Calculated properties

| Compound | Space group | System | Method | Remark | Result | expt. |
|---|---|---|---|---|---|---|
| Mg3HfTi2N6 | C2/m | - | PET-OMAD-S+D3(BJ) (machine-learned potential) | - | VRH shear modulus G 157.8 GPa; Young's modulus E in the Hill approximation 379.3 GPa; Poisson's ratio (Voigt–Reuss–Hill average) 0.202; longitudinal acoustic velocity (polycrystalline average) 8.374 km s⁻¹; transverse elastic wave velocity in the polycrystal 5.118 km s⁻¹; θD from elastic constants 783.4 K | - |
| tetragonal Fe5Co4Pd | P4/m, no. 83 | - | PBEsol | - | elastic tensor component C13 186.8 GPa; elastic tensor component C33 222.5 GPa; elastic tensor component C44 127.1 GPa; maximum site-projected spin moment 2.800 Bohr magnetons; Poisson's ratio (Voigt–Reuss–Hill average) 0.360; longitudinal acoustic velocity (polycrystalline average) 5.663 km s⁻¹ | - |
| triclinic ordered MoS0.75Te1.25 | P1, no. 1 | - | HSE06@PBE | - | calculated widest gap in the density of states around EF 0.790 eV; calculated E_gap (HOMO-LUMO) 0.790 eV | - |
| trigonal Ti5V3Al2N6 | P3m1, no. 156 | Bi(Ti) defect (site 2 of 5), 20% Bi-doped | LDA | - | electronic DOS in a window of about ±0.4 eV centered on the Fermi energy 0.441 states/eV per atom | - |
| stannite-type Cu2ZnGeTe4 | - | Sn(Zn) defect, 1 of 4 replaced | r2SCAN | - | lattice parameter a 6.102 angstrom; lattice constant c 12.04 angstrom; average distance from the dopant site to its 4 nearest neighbors 2.931 angstrom; volume change per atom 2.923 % | - |
| triclinic Ta8Nb5 | P-1, no. 2 | - | MACE-MPA-0 (machine-learned potential) | without LO-TO splitting | highest-frequency Γ mode without LO–TO splitting 180 cm^-1 | - |
| Y2CoAl4Ge2 | I4/mmm | (101) surface, 8.0 Å film | r²SCAN+rVV10 | - | WF 4.0 eV | - |
| orthorhombic V5Ru6Zn | Cmmm, no. 65 | (010) slab, slab thickness = 18.9 Å | SG4 | - | electronic DOS in a window of about ±0.2 eV centered on the Fermi energy 0.930 states/eV per atom | - |
| Y3Co2 | P-3m1 | (10-11) surface, 9.8 Å film | r2SCAN | - | WF 2.9 eV | - |
| IrCo2Ag | R-3m | - | PBEsol | - | E_form 0.2 eV atom⁻¹ | - |
| orthorhombic La3SnSb2 | Immm, no. 71 | (010) slab, slab thickness = 9.7 Å | HSE06 | - | WF 4.1 eV | - |
| monoclinic BaCF | C2/m, no. 12 | (010) slab, slab thickness = 4.3 Å | HISS | - | calculated VBM–CBM gap 4.8 eV | - |
| BaMgH4 | Cmcm | (110) surface, 7.9 Å film | PBEsol | - | CBM depth below vacuum 1.2 eV | - |
| Sc4NS | C2/m | B substituting for N, 1 in 6 | HSE06 | - | electronic DOS in a window of about ±0.4 eV centered on the Fermi energy 0.448 states/eV per atom | - |
| tetragonal SmCo2Ge2 | I4/mmm, no. 139 | (101) slab, slab thickness = 3.7 Å | PBEsol | - | calculated VBM–CBM gap 0.0 eV | - |
| HfTi2NbN4 | Cmmm | - | r²SCAN-L | - | electronic DOS in a window of about ±0.4 eV centered on the Fermi energy 0.432 states/eV per atom | - |
| tetragonal CoPtCuAl5 | P4mm, no. 99 | (110) slab, slab thickness = 6.0 Å | r²SCAN+rVV10 | doubtful: the run may have ended in a false, metastable or unconverged electronic or spin state | net magnetization 0.1 μB per atom | - |
| cubic Nb3Ni | Pm-3n, no. 223 | neutral V(Nb) defect, 32-site supercell | BEEF-vdW | - | electronic DOS in a window of about ±0.4 eV centered on the Fermi energy 1.099 states/eV per atom | - |
| orthorhombic MgVO3 | Cmcm, no. 63 | Cd(V) defect, 1 of 8 replaced | r2SCAN | doubtful | calculated widest gap in the density of states around EF 1.078 eV | - |
| hexagonal CaYPt4In2 | P-6m2, no. 187 | - | PBEsol | - | V/N 20 Å^3/atom | - |
| trigonal ordered Ga0.25Al0.75As | P3m1, no. 156 | - | PBEsol | - | calculated widest gap in the density of states around EF 1.047 eV; calculated E_gap (HOMO-LUMO) 1.047 eV | Ga0.25Al0.75As (alloy, F-43m): band gap 2.0 eV (300 K, indirect, Schottky barrier photoresponse) |
| triclinic In5Ga2P6As | P1, no. 1 | neutral V(Ga) defect (next to 2 As and 2 P), 28-site supercell | HSE06 | - | calculated widest gap in the density of states around EF 0.245 eV; calculated E_gap (HOMO-LUMO) 0.000 eV | - |
| tetragonal Ca3Ag2Zn | P4/mmm, no. 123 | (110) slab, slab thickness = 10.2 Å | r2SCAN | - | electronic DOS in a window of about ±0.2 eV centered on the Fermi energy 0.783 states/eV per atom | - |
| triclinic ordered GeS0.5Se1.5 | P-1, no. 2 | - | rev-vdW-DF2 | - | V/N 23 Å^3/atom | - |